[Stillinger-Weber (force field)] ordered HgS0.5Se0.5 [No. 8]: bulk modulus = 59 GPa
[MACE-MPA-0 (machine-learned potential)] La3InO [No. 221], using the Pr3InO cell parameters: bulk modulus = 76 GPa
[PET-OMAD-S+D3(BJ) (machine-learned potential)] MgZnW2O8 [P2]: bulk modulus = 155 GPa
[GGA-PBE] ordered Cs1.5K0.5AgAs [No. 6]: bulk modulus = 15 GPa
[PET-OMat-S (machine-learned potential)] CrPtPdNi [No. 65]: bulk modulus = 174 GPa
[MACE-MPA-0 (machine-learned potential)] AlP [Pa-3]: bulk modulus = 83 GPa; vs experiment: AlP (F-43m): bulk modulus = 95 GPa
[MACE-MPA-0 (machine-learned potential)] Ti2NiSi6 [No. 71]: bulk modulus = 125 GPa
[DFT-LDA] CaHfNi2C2 [No. 115]: bulk modulus = 146 GPa
[GGA-PBEsol] ordered Hg0.5Cd0.5Se [No. 186]: bulk modulus = 52 GPa
[PET-OMat-S (machine-learned potential)] Ge2SnN4 [No. 9]: bulk modulus = 146 GPa
[MACE-MPA-0 (machine-learned potential)] Ba2ZrSnO6 [P4/mmm]: bulk modulus = 141 GPa
[GGA-PBEsol] Hf4C3N [No. 221]: bulk modulus = 266 GPa